DFT results

At the HSE level, Ti₄RhIn [No. 123] (remark: doubtful: it relaxed to a cell whose proportions differ from the given one's by over 8%) shows a softest optical mode frequency at q = 0 (negative if unstable) of 89.68 1/cm.

According to PET-OMat-S (machine-learned potential), NiInBi [No. 186] has a softest optical mode frequency at q = 0 (negative if unstable) of 49.71 1/cm.